1. oxygen vacancy near the a-SiO2/β-Ga2O3(-201) interface, 5.1 Å into the amorphous SiO2 from interface 1, total charge 0, reaction: Si-Si + HF → Si-F + H-Si: RPBE (remark: one path at one site in one model; an end point may not be fully relaxed; not checked against measurements) energy of the initial state relative to the neutral site alone and HF in the gas 0.68 eV, energy of the transition state relative to the neutral site alone and HF in the gas 1.75 eV, energy of the final state relative to the neutral site alone and HF in the gas -0.82 eV
2. a regular Si-O bond near the interface of Si4O5N2 on Si(001), 1.4 Å into the amorphous Si4O5N2 from interface 1, total charge 0, reaction: among the atoms of Si-O + HF, a step that breaks F-H and forms Si-F and O-H: DFT-HSE06 (remark: one path at one site in one model; not checked against measurements) energy of the initial state relative to the neutral site alone and HF in the gas -0.28 eV, energy of the final state relative to the neutral site alone and HF in the gas 0.30 eV
3. O vacancy near the o-Hf0.5Zr0.5O2(100)/a-SiO2 interface, 1.8 Å into the amorphous SiO2 from interface 1, total charge 0, reaction: Si-Si + HF → Si-F + H-Si: RPBE (remark: one path at one site in one model; an end point may not be fully relaxed; may include a change elsewhere in the stack; not checked against measurements) energy of the initial state relative to the neutral site alone and HF in the gas 0.12 eV, energy of the transition state relative to the neutral site alone and HF in the gas 1.85 eV
4. normal Si-N bond near the interface of a nitrided SiO2 layer on the polar faces of 4H-SiC, 1.6 Å into the amorphous SiO2 from interface 1, the Si face, (0001), of 4H-SiC against nitrided SiO2, total charge 0, reaction: Si-N + HF → Si-F + H-N: DFT-r2SCAN (remark: one path at one site in one model; may include a change elsewhere in the stack; not checked against measurements) energy of the initial state relative to the neutral site alone and HF in the gas -0.38 eV, energy of the transition state relative to the neutral site alone and HF in the gas 0.83 eV, energy of the final state relative to the neutral site alone and HF in the gas -0.48 eV